NbRh5, (100) film, about 8 Å thick by DFT-HSE06 -> calculated bandgap energy 0.00 eV
Nb$_6$AlMg$_2$C$_3$ (Cm, #8) by DFT-r2SCAN -> transverse elastic wave velocity in the polycrystal 3.966 km/s, Debye temperature from elastic constants 525.6 K
H$_2$MnAsO$_5$ (C2/c, #15), neutral vacancy on the O sublattice (next to 1 As and 1 Mn), 36-atom cell, from the pure elements by DFT-r2SCAN (remark: not the ground state) -> E$_{form}$ 2.66 eV
MoWSSe$_3$ (Pm, #6), sheet, 1 layer by PET-MAD-S 1.6+D3(BJ) (machine-learned potential) -> heat of formation -0.69 eV/atom
CrMo$_2$Nb$_3$N$_6$ (C2/m, #12) by DFT-HSE06 (remark: not the ground state; doubtful) -> volume 9.9 Å³ per atom
(001)-oriented Pt$_6$Rh$_2$Ru surface (C2/m, #12), 7.8 Å film by r2SCAN-L -> mean density of states in a window of roughly ±0.2 eV centred on E$_F$ 1.826 states/eV per atom
In3Ga2As4Sb (R3m), Ge substituting for Ga (site 2 of 2), 1 in 8 by DFT-r2SCAN -> substitution energy 1.29 eV
AlAu$_2$Pd$_2$ (I4/mmm, #139), In-on-Al substitution, 1 in 5 by DFT (LDA) (remark: doubtful: it includes the strain energy of another functional's geometry) -> substitution energy 1.42 eV
Mg$_2$Si (Pnma, #62), As-on-Si substitution, 1 in 16 by r2SCAN+SOC -> mean density of states in a window of roughly ±0.4 eV centred on E$_F$ 0.147 states/eV per atom
stannite-type ZnCu$_2$GeSe$_4$, Pb-on-Zn substitution, 1 in 4 by DFT-r2SCAN -> unit-cell parameter a 5.702 Å, c 11.12 Å, mean distance between the dopant and its 4 nearest neighbours 2.859 Å, lattice volume change on a per-atom basis 3.760 %
(11$\bar{2}$0)-oriented Sn$_2$Ge$_3$SeTe$_4$ surface (R3m, #160), 4.3 Å film by DFT-PBEsol -> E$_{vac}$ − E$_{VBM}$ 4.64 eV
WNiO$_4$ (P2/c, #13), Al-on-Ni substitution, 1 in 4 by DFT-PBEsol (remark: not the ground state) -> calculated widest gap in the density of states around E$_F$ 0.430 eV, calculated energy of the lowest unoccupied state relative to the highest occupied state 0.000 eV; vs experiment: undoped WNiO4 (wolframite, P2/c): band gap = 2.97 eV
Co4Cu, (110) film, about 12 Å thick ({210} on the underlying cubic axes), with Ni for the outermost Co by DFT-PBEsol -> calculated bandgap energy 0.00 eV
Ru2PtNi (R3m), (11-20) surface, 6.7 Å film by DFT-r2SCAN -> mean density of states in a window of roughly ±0.2 eV centred on E$_F$ 1.349 states/eV per atom
(110)-oriented CuNi$_2$Co surface (P4/mmm, #123), 3.5 Å film by DFT-HSE06 (remark: doubtful: the cells may be in different spin or electronic states, so their differences needn't come from the stated change) -> total magnetic moment per atom 1.00 Bohr magnetons per atom
CrTiZrN3 (I4mm), (110) surface, 4.3 Å film by r2SCAN+rVV10 -> work function 2.77 eV
HfTiMoNi (F-43m) by DFT-HSE06 -> calculated bandgap energy 0.00 eV
(100)-oriented Ni$_4$Pt$_4$Fe surface (I4/mmm, #139), 7.8 Å film by DFT-r2SCAN -> work function 4.71 eV
Hf2NiAsP (P63/mmc), Pt substituting for Ni, 1 in 6 by HISS -> mean density of states in a window of roughly ±0.4 eV centred on E$_F$ 0.160 states/eV per atom
Ni$_5$Mo (Cmmm, #65), Pt-on-Ni substitution (site 3 of 3), 1 in 30 by DFT-HSE06 -> mean density of states in a window of roughly ±0.4 eV centred on E$_F$ 0.553 states/eV per atom
HgCd$_2$SnSe$_4$ (I$\bar{4}$, #82) by DFT-HSE06 -> mass density 5.690 g/cm3, mean NN distance 2.703 Å, unit-cell parameter a 6.319 Å, c 12.57 Å, mean Hg–neighbor distance (4 nearest neighbors) 2.698 Å, mean Cd–neighbor distance (4 nearest neighbors) 2.676 Å
Hg$_4$Cd$_2$Mg$_2$Te$_7$Se (I4mm, #107) by PET-OMat-S (machine-learned potential) -> heat of formation -0.28 eV/atom
(10$\bar{1}$1)-oriented In$_4$Ni$_2$Mg surface (R$\bar{3}$m, #166), 11.1 Å film by DFT-PBEsol -> work function 3.94 eV
Rh$_2$Co$_3$Ru$_3$ (Pmm2, #25) by DFT-PBEsol -> total magnetic moment per atom 0.45 Bohr magnetons per atom
Al$_2$Co$_9$Nb (P4/mmm, #123), neutral vacancy on the Co sublattice (site 2 of 4), 48-atom cell by DFT-r2SCAN -> mean density of states in a window of roughly ±0.4 eV centred on E$_F$ 0.790 states/eV per atom, spin polarisation in the vicinity of the Fermi level -68.20 %, total magnetic moment per cell 40.39 μ_B, maximum local spin moment 1.614 μ_B
Sc$_5$Te$_3$ (P$\bar{3}$1m, #162) by DFT-r2SCAN -> unit-cell parameter a 8.515 Å, c 5.790 Å
(100)-oriented Nb$_2$Hf$_2$CN$_2$ surface (Imm2, #44), 11.0 Å film by r2SCAN+SOC -> work function 3.04 eV
(010)-oriented Mo$_5$V$_6$Ti surface (Cmmm, #65), 12.9 Å film by r2SCAN+SOC -> surface formation energy 2.79 J/m^2
Hf2MnRh (P4/mmm), Cu substituting for Mn, 1 in 8 by DFT-r2SCAN -> mean density of states in a window of roughly ±0.4 eV centred on E$_F$ 0.423 states/eV per atom
TaNb11 (Immm) by DFT-PBEsol -> bulk modulus B$_0$ 184 GPa
AlGaN$_2$ (Cm, #8) by PBEsol+D3 (remark: doubtful: it includes the strain energy of another functional's geometry) -> heat of formation -1.04 eV/atom
IrFe$_3$ (Fm$\bar{3}$m, #225) by r2SCAN+rVV10 -> mean density of states in a window of roughly ±0.4 eV centred on E$_F$ 0.435 states/eV per atom, spin polarisation in the vicinity of the Fermi level -23.89 %, maximum local spin moment 3.066 μ_B